First-principles data

| crystal | case | method | shortest bond length between an N atom of the adsorbate and an Nb atom of the surface [Å] |
|---|---|---|---|
| atomic N adsorbed on bare Nb(110) | coverage 0.81 per nm² | r²SCAN+rVV10 | 2.02 |